Simulation summary

Compound, Space group, Functional, Result
Ag3CrSe4, P-43m, hybrid DFT (HSE06), calculated energy band gap 0.00 eV
rhombohedral InScSe2, No. 166, r²SCAN+rVV10, electron effective mass m* 0.93 mₑ
trigonal BiNbO6Sr, No. 163, DFT (r2SCAN), formation energy from the elements -2.24 eV atom⁻¹
tetragonal Ca2IrRh3Si4, No. 115, DFT (r2SCAN), lightness (L*) 80; a* coordinate in CIELAB color space 1; CIELAB b* 11; chroma in the CIE L*a*b* colour space 11
monoclinic C2GeSe3Y6, No. 12, DFT (r2SCAN), C44 81.4 GPa; C55 62.4 GPa; C66 53.1 GPa; C15 10.0 GPa; C25 -3.3 GPa; C35 -3.1 GPa
TmPd2Ge, Pnma, DFT (r2SCAN), "ε″ (interband, 0.5 eV) 45; ε″ (interband, 0.75 eV) 36; ε″ (interband, 1 eV) 27; ε″ (interband, 1.25 eV) 26; ε″ (interband, 1.5 eV) 25; ε″ (interband, 2 eV) 23"
rhombohedral CuNi8Zr3, No. 160, DFT (r2SCAN), "ε″ (interband, 0.5 eV) 101; ε″ (interband, 0.75 eV) 64; ε″ (interband, 1 eV) 48; ε″ (interband, 1.25 eV) 52; ε″ (interband, 1.5 eV) 44; ε″ (interband, 2 eV) 25"
monoclinic BNa3O8P2, No. 15, r²SCAN shifted to the HSE06 gap, "RI (589 nm, ⊥ bc plane) 1.53; b-axis refractive index at 589 nm 1.53; refractive index for 589 nm light polarised parallel to the c-axis 1.54"